| Formula | Symmetry | System | Method | Remark | Result |
|---|---|---|---|---|---|
| Hf2Ta2WC5 | R-3m | - | DFT-PBEsol | - | density of states within about 0.4 eV of the Fermi energy 0.295 states/eV per atom |
| In₆N₂P₃Sb | No. 6 | neutral In-on-P antisite (site 1 of 3), supercell size: 24 atoms | DFT-r2SCAN | - | density of states within about 0.4 eV of the Fermi energy 0.235 states/eV per atom |
| Hf₅ScMn₂Ru₄ | No. 139 | - | vdW-DF2 | - | density of states within about 0.4 eV of the Fermi energy 0.699 states/eV per atom; spin polarization near the Fermi level -19.99 %; largest on-site spin moment 0.416 μ_B |
| Hf₃Si₂ | No. 127 | Bi replacing Si, 1 out of 12 | r2SCAN+rVV10 | - | density of states within about 0.4 eV of the Fermi energy 0.583 states/eV per atom |
| La₂AgZn₃Ga₄ | No. 115 | - | SOGGA | - | density of states within about 0.4 eV of the Fermi energy 0.375 states/eV per atom |
| Ta₃Cr₈Ga | No. 156 | - | BLYP | - | density of states within about 0.4 eV of the Fermi energy 0.847 states/eV per atom |
| Ta₈GeS₁₅ | No. 160 | - | DFT-HSE06 | - | density of states within about 0.4 eV of the Fermi energy 0.350 states/eV per atom |
| Si₆C₅Ge | No. 6 | neutral Si monovacancy (site 1 of 6), supercell size: 24 atoms | WC | doubtful: the average over energy may be far from the value at the Fermi level itself, and can even change the other way | density of states within about 0.4 eV of the Fermi energy 0.075 states/eV per atom |
| AuAgCu₂ | No. 47 | - | DFT-r2SCAN | - | density of states within about 0.4 eV of the Fermi energy 0.261 states/eV per atom |
| TaMo₇ | No. 123 | neutral Mo-on-Ta antisite, supercell size: 32 atoms | BEEF-vdW | - | density of states within about 0.4 eV of the Fermi energy 0.589 states/eV per atom |
| La₃Pd₅Si | No. 12 | - | DFT-HSE06 | - | density of states within about 0.4 eV of the Fermi energy 0.396 states/eV per atom |
| YNb₂Pd₉ | No. 139 | Zn replacing Pd (site 1 of 4), 1 out of 18 | HISS | - | density of states within about 0.4 eV of the Fermi energy 0.305 states/eV per atom |
| HfTiMoSi₆ | No. 3 | W replacing Hf, 1 out of 4 | rev-vdW-DF2 | - | density of states within about 0.4 eV of the Fermi energy 0.296 states/eV per atom |
| CuCoNiS₄ | No. 74 | neutral Cu-on-Ni antisite, supercell size: 28 atoms | HSEsol | - | density of states within about 0.4 eV of the Fermi energy 0.245 states/eV per atom |
| Sc₂FeRu₃C₂P₂ | No. 8 | - | vdW-DF2 | - | density of states within about 0.4 eV of the Fermi energy 0.473 states/eV per atom |
| Sc₅InAl₂ | No. 140 | Ti replacing Sc (6-fold site), 1 out of 20 | DFT-PBEsol | - | density of states within about 0.4 eV of the Fermi energy 1.060 states/eV per atom |
| La2Ir4AsP3 | P-4m2 | Ge substituting for As, 1 in 4 | DFT-PBEsol | - | density of states within about 0.4 eV of the Fermi energy 0.463 states/eV per atom |
| Pd₃Au₃Ga₂ | No. 189 | Ni replacing Pd, 1 out of 9 | DFT-PBEsol | - | density of states within about 0.4 eV of the Fermi energy 0.386 states/eV per atom |
| HfPtSe2Te2 | P-3m1 | Bi substituting for Te, 1 in 8 | vdW-DF-cx | - | density of states within about 0.4 eV of the Fermi energy 0.272 states/eV per atom |
| Sc₅Al₃ | No. 12 | Ga replacing Al (next to 12 Sc), 1 out of 12 | HISS | - | density of states within about 0.4 eV of the Fermi energy 0.568 states/eV per atom |
| Cu₃BiS₄ | No. 215 | - | DFT-HSE06 | - | density of states within about 0.4 eV of the Fermi energy 0.329 states/eV per atom |
| Ti9Zn3CN2 | P-3m1 | - | SG4 | - | density of states within about 0.4 eV of the Fermi energy 0.664 states/eV per atom |
| CuIrCl₆ | No. 12 | neutral Ir monovacancy, supercell size: 32 atoms | DFT-PBEsol | - | density of states within about 0.4 eV of the Fermi energy 1.004 states/eV per atom; M_tot per cell 0.001 μ_B; largest on-site spin moment 0.017 μ_B |
| L21 HfNi₂Sn | - | Sc replacing Hf, 1 out of 8 | DFT-PBEsol | - | density of states within about 0.4 eV of the Fermi energy 0.543 states/eV per atom |
| Ti₄NiAl₇ | No. 71 | - | r2SCAN-L | - | density of states within about 0.4 eV of the Fermi energy 0.551 states/eV per atom |
| Zr₂Mn₃Ge₄ | No. 69 | - | DFT-PBEsol | - | density of states within about 0.4 eV of the Fermi energy 0.522 states/eV per atom; spin polarization near the Fermi level 12.10 %; largest on-site spin moment 2.080 μ_B |
| NbPd5Al | P4/mmm | Zn substituting for Pd (11-fold site), 1 in 20 | DFT-HSE06 | - | density of states within about 0.4 eV of the Fermi energy 0.451 states/eV per atom |
| HfTa₄Nb₂C₇ | No. 2 | neutral Hf-on-Nb antisite, supercell size: 28 atoms | DFT-r2SCAN | - | density of states within about 0.4 eV of the Fermi energy 0.277 states/eV per atom |
| W₂Mo₃N₅ | No. 187 | P replacing N (site 1 of 3), with 20% phosphorus | DFT-HSE06 | - | density of states within about 0.4 eV of the Fermi energy 0.462 states/eV per atom |
| MgPd₉Cu₂ | No. 123 | Zn replacing Cu, 1 out of 8 | DFT-PBEsol | - | density of states within about 0.4 eV of the Fermi energy 0.878 states/eV per atom |
| Zr₂BiAs | No. 194 | Mg replacing Bi, 1 out of 8 | DFT-HSE06 | - | density of states within about 0.4 eV of the Fermi energy 0.341 states/eV per atom |
| Ca₃InO | No. 221 | - | DFT-r2SCAN | - | density of states within about 0.4 eV of the Fermi energy 0.506 states/eV per atom |